DFT results

crystal & space group & system & theory & result \\
\hline
monoclinic B$_2$Na$_2$O$_{10}$Sc$_2$Te & P2$_1$/c, No. 14 & - & G0W0 with spin-orbit coupling & computed VBM–CBM gap 6.28 eV \\
orthorhombic Cd$_3$S$_4$Zn & Pmn2$_1$, No. 31 & - & HSE06 & computed smallest direct band-gap energy E$_g$,dir 2.38 eV; bandgap calculated with spin–orbit coupling (SOC) 2.37 eV; mass per unit volume 4.59 g/cm³; energy relative to the most stable decomposition products 5 meV/atom \\
In2Ga4O9 & P-3c1 & - & r2SCAN+rVV10 & B$_0$ 215 GPa \\
trigonal O$_8$P$_3$Rb & P$\bar{3}$, No. 147 & (2$\bar{1}$$\bar{1}$2) facet & r2SCAN & γ$_{surf}$ 0.46 J/m^2 \\